Simulation summary

crystal	symmetry	case	expt.	theory	result
CdS (cadmium sulfide)	P6₃mc	-	CdS (hexagonal, P63mc): linear thermal expansion coefficient = 4 10⁻⁶/K (300 K)	DFT-r2SCAN	mean linear thermal expansion coefficient at 300 K within the full quasi-harmonic approximation (r2SCAN) 4.1 ppm/K; degree of cancellation of the positive thermal expansivity contribution by negative-γ phonon modes at T = 300 K (r2SCAN meta-GGA) 51 %
Y-Zn-Al compound YZn₁₁Al	Imm2	spin-orbit: if heavy	-	DFT-r2SCAN	300 K resistivity of 8-nm-wide square nanowires from r2SCAN, corrected for spin-orbit interaction where applicable 17.1 uOhm cm